First-principles data

- reactant complex of the gas-phase protolysis Pt(acac)2 + N2H4 → Pt(NH2NH)(acac) + Hacac, singlet; Hacac: acetylacetone (enol), acac: acetylacetonate: r2SCAN-D4//ωB97X-D3(BJ) (remark: not checked against measurements) enthalpy at 298 K relative to the separated reactants -26.6 kJ/mol
- an intermediate of the gas-phase ligand exchange Rh(cod)Cp + Al(CH3)3 → Rh(CH3)(cod) + Al(CH3)2Cp, singlet, with both the old and the new bonds; cod: 1,5-cyclooctadiene: PW6B95-D3(BJ)//ωB97X-D3(BJ) (remark: not checked against measurements) enthalpy at 298 K relative to the separated reactants 9.5 kJ/mol
- product complex for the gas-phase ligand-exchange reaction SiHCl3 + AlH3 → SiH2Cl2 + AlH2Cl, in the singlet electronic state: r2SCAN-D4//ωB97X-D3(BJ) (remark: not checked against measurements) enthalpy at 298 K relative to the separated reactants -104.5 kJ/mol
- reactant complex of the gas-phase abstraction Ni(dmap)2 + OH → Ni(CH3N(CH3)CH2C(CH3)O)(dmap) + H2O, doublet; dmap: 1-dimethylamino-2-propoxide: r2SCAN-D4//ωB97X-D3(BJ) (remark: not checked against measurements) enthalpy at 298 K relative to the separated reactants -181.6 kJ/mol
- product complex of the gas-phase silylation Cu(acac)2 + Si2H6 → Cu(SiH3)(acac) + SiH3OC(CH3)(CHC(CH3)(O)), doublet; acac: acetylacetonate: PBE0-D3(BJ)//ωB97X-D3(BJ) (remark: not checked against measurements) enthalpy at 298 K relative to the separated reactants 29.1 kJ/mol
- intermediate of the gas-phase ligand exchange Cu(dmap)2 + BH3 → CuH(dmap) + BH2OCH(CH2N(CH3)2)(CH3), doublet, with both the old and the new bonds; dmap: 1-dimethylamino-2-propoxide: r2SCAN-D4//ωB97X-D3(BJ) (remark: not checked against measurements) enthalpy at 298 K relative to the separated reactants -147.8 kJ/mol
- an intermediate of the gas-phase ligand exchange TiF4 + AlI3 → TiF3I + AlFI2, singlet, with both the old and the new bonds: ωB97M-V//ωB97X-D3(BJ) (remark: not checked against measurements) enthalpy at 298 K relative to the separated reactants -66.1 kJ/mol
- intermediate of the gas-phase ligand exchange RuCp2 + AlCl3 → RuCpCl + AlCpCl2, spin singlet, original and newly formed bonds coexisting: ωB97M-V//ωB97X-D3(BJ) (remark: not checked against measurements) enthalpy at 298 K relative to the separated reactants 70.7 kJ/mol
- the reactant complex of the gas-phase reaction MoF6 + cyclo[NHSiH2NHSiH2] → Mo(cyclo[NSiH2NHSiH2])F5 + HF, singlet; second reactant: a molecular model of a silazane ring of two Si; surface modeled: silicon nitride: r2SCAN-D4//ωB97X-D3(BJ) (remark: not checked against measurements; a structure keeps a stray imaginary mode) enthalpy at 298 K relative to the separated reactants -33.0 kJ/mol
- the reactant complex of the gas-phase insertion NbBr5 + SiCl2 → Nb(SiBrCl2)Br4, singlet: ωB97M-V//ωB97X-D3(BJ) (remark: not checked against measurements) enthalpy at 298 K relative to the separated reactants -63.4 kJ/mol
- reactant complex of the gas-phase protolysis Cu(acac)2 + CH3OH → Cu(CH3O)(acac) + Hacac, doublet; Hacac: acetylacetone (enol), acac: acetylacetonate: ωB97M-V//ωB97X-D3(BJ) (remark: not checked against measurements) enthalpy at 298 K relative to the separated reactants -32.1 kJ/mol
- an intermediate of the gas-phase ligand exchange MoOF4 + Al(CH3)3 → MoO(CH3)F3 + Al(CH3)2F, singlet, with both the old and the new bonds: r2SCAN-D4//ωB97X-D3(BJ) (ωB97X-V for some structures) (remark: not checked against measurements) enthalpy at 298 K relative to the separated reactants -72.3 kJ/mol
- the product complex of the gas-phase abstraction VCl4 + H → VCl3 + HCl, triplet: PW6B95-D3(BJ)//ωB97X-D3(BJ) (remark: not checked against measurements) enthalpy at 298 K relative to the separated reactants -203.3 kJ/mol
- the reactant complex of the gas-phase reaction Al(CH3CH(CH3)O)(CH3)2 + Si(OCH3)(OSiH3)3 → Al(CH3O)(CH3)2 + Si(OSiH3)3(OCH(CH3)2), singlet; second reactant: a molecular model of a methoxy group; surface modeled: silica: r2SCAN-D4//ωB97X-D3(BJ) (remark: not checked against measurements) enthalpy at 298 K relative to the separated reactants -97.1 kJ/mol
- an intermediate of the gas-phase ligand exchange TiBr4 + Al(CH3)2Cl → TiBr3Cl + Al(CH3)2Br, singlet, with both the old and the new bonds: ωB97M-V//ωB97X-D3(BJ) (remark: not checked against measurements) enthalpy at 298 K relative to the separated reactants -43.9 kJ/mol
- the product complex of the gas-phase ligand exchange Ru(Me-amd)2(CO)2 + AlH3 → RuH(Me-amd)(CO)2 + AlH2(Me-amd), singlet; Me-amd: N,N'-dimethylacetamidinate: PBE0-D3(BJ)//ωB97X-D3(BJ) (remark: not checked against measurements) enthalpy at 298 K relative to the separated reactants -246.9 kJ/mol